Computed values

MgGeI$_4$, 2D sheet / PW91 (remark: doubtful: it includes the strain energy of another functional's geometry) / formation energy per atom: -0.84 eV atom⁻¹